Simulation summary

Na2CrF4 (P21/c) | HSE06 | calculated band gap 3.57 eV
tetragonal Ga2SnTe (I-42d) | HSE06 | calculated band gap 0.70 eV
monoclinic BaSn3S4 (Pm) | HSE06 | calculated band gap 1.26 eV
Sc3AlO6 (R-3) | r2SCANh | calculated band gap 5.96 eV